DFT results

formula & symmetry & case & functional & remark & distance from Cl to Si (the nearest Si) [Å] & distance from Cl to Si (the 2nd to 4th nearest Si) [Å] \\
\hline
diamond cubic Si & Fd-3m & Cl on Si's site, charge +2, 1 unpaired electron & r²SCAN & its structure depends on the supercell's size & 2.27 & 2.86 \\